{"formula": "parallel bilayer of MgCl2 on H-MoTe2 with its upper layer shifted 1/6 of the cell's long diagonal from AbA AbC stacking", "case": "sites lettered from the bottom, anions in capitals, strained to a common lattice, AbA BcA is at 1/3", "xc": "r²SCAN+rVV10", "remark": "not checked against measurements", "energy relative to AbA BcA stacking [meV per unit cell]": 31.67, "interlayer spacing between the facing atomic planes [Å]": 3.769, "electrostatic potential step (vacuum above minus below) [mV]": 111.8}